Calculated properties

Compound; Symmetry; Case; Functional; Remark; Result
ZrHfO4; Pc; Ti_Hf defect, polar orthorhombic phase, Hf and Zr in alternate (001) planes, charge +2, spin 1, about C1 symmetry, nucleus: Zr with 7 O at 2.10 to 2.23 Å, 2.19 Å from the atom with the most spin; DD-PBE0 on HSE06 geometries; "hardly checked against measurements for such a metal; a lower, rearranged state exists; the isotropic part is numerically unsure by about 3 MHz; the isotropic part lacks core polarization"; ⁹¹Zr isotropic hyperfine coupling constant 5.72 MHz
TiSi; Pnma; Cu_Si defect; DFT-r2SCAN; -; "relaxation volume in a 192-site supercell 1.1 Å^3; minimum interatomic distance between the defect atom and Si 2.30 Å; Q_Bader(Cu), defect atom -1.19 e"
a-HfO2 (6.7 OH/nm²); -; "reaction O-H* + Hf(NMe2)4 → O-Hf(NMe2)3* + HNMe2 (Hf(NMe2)4 = tetrakis(dimethylamido)hafnium) at a full inhibitor layer of methanesulfonic acid (bound by MeSO3H + OH* → CH3SO3* + H2O; 4.2 per nm²), in-plane cell area 1.19 nm²"; rev-vdW-DF2//r2SCAN+rVV10; "not checked against measurements; a surface atom is drawn up, over an unknown barrier; one patch of a glass that a learned potential made; other bonds change too"; "E(adsorbed products) − E(separated reactants) -0.98 eV; reaction energy including product desorption, relative to the separated reactants -0.29 eV"
clean MgO(100); -; reaction MgCl2* + PMe3(g) → MgCl2(PMe3)* at a top Mg atom (originally bonded to 5 O), 1.41 nm² slab cell; RPBE//r2SCAN+rVV10; "not checked against measurements; a state may be metastable"; energy of reaction for ligand uptake 0.10 eV
fcc Ir(111) with a Cl coverage of 3.9 atoms/nm², randomly deposited and annealed; -; mean over 2 configurations, 102 Å² surface unit cell; LAK + Boltzmann transport; the same calculation in r2SCAN missed its lab check; "1 - p (0 for a specular surface) 0.898; surface-scattering contribution to the resistivity–thickness product per surface, thick-film limit 5.32 μΩ cm nm"
alpha-quartz SiO2; P3221; (B_Si–As_Si) defect complex, charge +1, spin 1/2, about C1 symmetry, nucleus: O with 2 Si at 1.61 to 1.63 Å, 4.72 Å from the atom with the most spin; DFT-HSE06; HSE06, which gave the structure, may spread the hole too far; "¹⁷O HFC principal value Aii (lowest in magnitude) -3.12 MHz; oxygen-17 hyperfine interaction tensor eigenvalue with the middle absolute value -3.33 MHz; principal component of A(¹⁷O) with the largest absolute value -8.89 MHz; core contribution to the ¹⁷O Fermi contact term 1.38 MHz"
the aqueous cleavage of the Si-Si bond of Si(GeH3)2(OH)-SiH3 (a cluster model of SiGe) by HF2⁻; -; 3 further explicit waters, etchant at 1 mol/L, an alternative to the lowest path found, associative path; LC-ωPBE-D3(BJ)/SMD//B3LYP-D4; this method missed its lab check; ΔG‡ at 25 °C (maximum rise in G from the reactants or any prior minimum) 100.5 kJ/mol
O vacancy near the amorphous HfO2/amorphous InGaZnO4 interface; -; 6.4 Å from interface 1 in a-InGaZnO4, coordinated by 1 Ga, 2 In and 1 Zn; DFT-HSE06; "one site in one model; shallow levels aren't counted; the defect moves or rebonds away from this site; a lower structure may be missing"; stable defect charge from VBM to CBM of amorphous InGaZnO4 2 e
a-Al2O3 (7.2 OH/nm²); -; N,N-dimethylaniline adsorbed, in-plane cell area 1.11 nm²; transition-state theory on r2SCAN+rVV10; "not checked against measurements; one patch of a glass that a learned potential made; the slab has a lower form"; "Arrhenius activation energy Ea,des for desorption of the intact molecule, T = 250 °C 1.26 eV; log10 of the pre-exponential for desorption of the adsorbed molecule without reaction, in s⁻¹, at 250 °C 19.3; log10(k_des/s⁻¹) for molecular desorption at 150 °C 4.3; log10(k_des/s⁻¹) for molecular desorption at 250 °C 7.2; log10(k_des/s⁻¹) for molecular desorption at 350 °C 9.1; log10(k_des/s⁻¹) for molecular desorption at 450 °C 10.5"
amorphous oxide with a metal composition of In:Ga:Zn = 1:2:1; -; "O atom (bonded to 2 In and 1 Ga; 3.18 Å from the defect) at an O vacancy (charge +2; the missing O was bonded to 3 In; nearest metals In at 2.3 Å, In at 2.5 Å, In at 2.7 Å, Ga at 3.3 Å and Ga at 3.9 Å)"; DFT-r2SCAN; "not checked against measurements; a learned potential made the glass; without the cell's charged background, about 0.2 eV higher per unit of positive charge; with the core hole its sign may differ"; "O 1s binding energy shift in the initial-state approximation, relative to the O mean in the pristine film 0.01 eV; O 1s binding energy shift in the initial-state approximation, relative to the same atom without the defect 0.31 eV"
vacancy-compensated Sc-doped Hf0.5Zr0.5O2 (monoclinic, P21/c) with 6.25% Sc on cation sites and 1.56% vacancies on O sites; -; epitaxial constraint: polar phase (001), biaxial strain 0%, orientation of lowest energy for this phase, 1 SQS, Hf15Zr15Sc2O63; DFT-r2SCAN; not checked against measurements; ΔE vs. polar Pca21 film -46.5 meV per formula unit
3C-SiC; F-43m; interstitial N, neutral, 1 unpaired electron, 1e20 defects/cm³, 300 K, relaxation-time approximation; PBEsol (partly with r2SCAN force constants) + T-matrix and Boltzmann transport; "the same calculation in r2SCAN missed its lab check; leaves out scattering by the defect's spin or reorientation; may not be converged in the phonon mesh; from a small supercell, whose images affect the defect strongly; rough, as its distortion may be an artifact of one k-point"; "phonon frequency at 50% cumulative lattice thermal conductivity 2.6 THz; MFP at the 50% point of the phonon thermal conductivity accumulation function 910 nm"